[r2SCAN-L] Ta2MnFe (space group P4/mmm, no. 123): electronic density of states near the Fermi level (within about 0.2 eV) = 0.629 states/eV per atom, average Fermi velocity = 3.580 10⁵ m/s, spin polarization around the Fermi energy = 59.71 %, largest local magnetic moment (spin contribution) = 1.208 μB
[PBEsol] indium monobismuthide, (010) film, film thickness ~8 Å, plane indexed on the ordered lattice (remark: doubtful): electronic density of states near the Fermi level (within about 0.2 eV) = 0.571 states/eV per atom
[PBEsol] Hf5AlPb2 (space group I4/mcm, no. 140), (101) surface plane, 12.3 Å thick: electronic density of states near the Fermi level (within about 0.2 eV) = 0.966 states/eV per atom
[PBEsol] LaNiSb (space group P6_3/mmc, no. 194): electronic density of states near the Fermi level (within about 0.2 eV) = 0.506 states/eV per atom
[vdW-DF3-opt1] Sc2O (space group P-3m1), (11-20) surface, 4.8 Å film: electronic density of states near the Fermi level (within about 0.2 eV) = 1.296 states/eV per atom
[SOGGA] V11Ru (space group Immm), (001) surface, 6.2 Å film: electronic density of states near the Fermi level (within about 0.2 eV) = 1.512 states/eV per atom
[v2-sregTM] Fe2Co2Ge (space group R-3m, no. 166): electronic density of states near the Fermi level (within about 0.2 eV) = 0.575 states/eV per atom, spin polarization around the Fermi energy = -31.92 %, largest local magnetic moment (spin contribution) = 2.605 μB
[HSE12s] Fe2Pd6Ag (space group C2/m, no. 12), (100) surface plane, 8.1 Å thick: electronic density of states near the Fermi level (within about 0.2 eV) = 0.307 states/eV per atom, spin polarization around the Fermi energy = -17.71 %, largest local magnetic moment (spin contribution) = 3.886 μB
[PBEsol] BaNiRuGe2 (space group I-4m2, no. 119), (100) surface plane, 8.1 Å thick: electronic density of states near the Fermi level (within about 0.2 eV) = 0.590 states/eV per atom
[sX-LDA] Mg2Si (space group P4/nmm), (100) surface, 10.3 Å film: electronic density of states near the Fermi level (within about 0.2 eV) = 0.249 states/eV per atom
[PBEsol] Y3AuZn2 (space group P4/mmm): electronic density of states near the Fermi level (within about 0.2 eV) = 0.816 states/eV per atom
[r2SCAN] CoNi2Zn (space group I4/mmm, no. 139), (100) surface plane, 7.1 Å thick: electronic density of states near the Fermi level (within about 0.2 eV) = 0.699 states/eV per atom, largest local magnetic moment (spin contribution) = 2.046 μB
[LDA] YFe2BSi (space group I4mm): electronic density of states near the Fermi level (within about 0.2 eV) = 0.869 states/eV per atom, spin polarization around the Fermi energy = -43.24 %, largest local magnetic moment (spin contribution) = 1.543 μB
[PBEsol] MoPt2Ag (space group P4/mmm, no. 123), (110) surface plane, 3.9 Å thick (remark: doubtful): electronic density of states near the Fermi level (within about 0.2 eV) = 1.065 states/eV per atom
[MS-PBEl] Mg8Bi (space group I4/mmm, no. 139), (100) surface plane, 14.6 Å thick: electronic density of states near the Fermi level (within about 0.2 eV) = 0.402 states/eV per atom
[LDA] TiPt2 (space group Immm): electronic density of states near the Fermi level (within about 0.2 eV) = 0.648 states/eV per atom, average Fermi velocity = 4.159 10⁵ m/s
[HSE06] MgLaRhGe2 (space group I-4m2, no. 119), (100) surface plane, 10.4 Å thick: electronic density of states near the Fermi level (within about 0.2 eV) = 0.451 states/eV per atom
[LDA] HfZr3N4 (space group P4/mmm, no. 123): electronic density of states near the Fermi level (within about 0.2 eV) = 0.315 states/eV per atom
[HSE06] BaMg2Au, (001) film, film thickness ~13 Å, plane indexed on the ordered lattice: electronic density of states near the Fermi level (within about 0.2 eV) = 0.443 states/eV per atom
[r2SCAN] Co2NiSi3 (space group P-3m1, no. 164), (10-10) surface plane, 13.5 Å thick: electronic density of states near the Fermi level (within about 0.2 eV) = 0.551 states/eV per atom
[HISS] Sc3ZnAl3Si2 (space group P-62m, no. 189), (10-10) surface plane, 5.8 Å thick: electronic density of states near the Fermi level (within about 0.2 eV) = 0.282 states/eV per atom
[HSE06] Zr2Sn (space group Pnma, no. 62), (100) surface plane, 11.8 Å thick: electronic density of states near the Fermi level (within about 0.2 eV) = 0.761 states/eV per atom
[r2SCAN] Y4RuPt3 (space group P4/mmm, no. 123), (110) surface plane, 12.1 Å thick: electronic density of states near the Fermi level (within about 0.2 eV) = 0.592 states/eV per atom
[r2SCAN] EuRhSi3 (space group I4mm), (100) surface, 8.3 Å film: electronic density of states near the Fermi level (within about 0.2 eV) = 0.854 states/eV per atom, spin polarization around the Fermi energy = 49.55 %, largest local magnetic moment (spin contribution) = 6.458 μB